With r²SCAN+rVV10, we obtain for Ba4GeSeBr2 [P2/m] a number of electrons in occupied 4p states per Se atom of 5.5, a centre of gravity of the occupied Se 4p states with respect to the Fermi energy of -3.36 eV, a number of electrons in occupied 4p states per Br atom of 5.8 and a centre of gravity of the occupied Br 4p states with respect to the Fermi energy of -5.50 eV.
With r2SCAN, we obtain for Ba5Ca2Ta3O15 [I4/m] a calculated total gap width in the non-metallic spin channel of 4.23 eV.
Calculations on ScMg4Au5 [P4/mmm] with r2SCAN yield an unscreened free-carrier plasma energy ħω_p of 6.82 eV, an unscreened plasma energy (minimum over polarisation directions) of 6.43 eV, a quasi-static Q_LSPR (−ε1/ε2) at 633 nm of 1.4, a fraction of incident sunlight absorbed by an opaque specimen of 20 %, a fraction of daylight transmitted by a 10-nm-thick film of 27 % and a bandwidth of hyperbolic dispersion of 0.00 eV.
Calculations on Ti2AgSn [P4/mmm] with r2SCAN (remark: metallic, and in good metals electrons carry most of the heat) yield a Pugh's ductility index (B/G) of 1.81, a speed of sound (longitudinal) of 5.17 km s⁻¹, a sound velocity vT (shear mode) of 2.92 km s⁻¹, an average acoustic velocity of 3.24 km s⁻¹, a θ_Debye of 367 K and a lower limit of lattice thermal conductivity of 0.88 W/(m K).